Simulation summary

Crystal & Space group & Functional & Resistivity × MFP, worst axis [×10⁻¹⁶ Ω m²] \\
\hline
Mo₂YGe₂C & P4/mmm & r²SCAN & 17.7 \\